| compound | symmetry | system | method | remark | transition level above valence band (0/-1) [eV] | transition level below conduction band (0/-1) [eV] |
|---|---|---|---|---|---|---|
| zinc blende GeSi | #216 | Br incorporated on the Ge sublattice (Br_Ge) | HSE06 | a lower state may be missing; not converged with the cell's size; a charge may not be stable | 1.07 | 0.02 |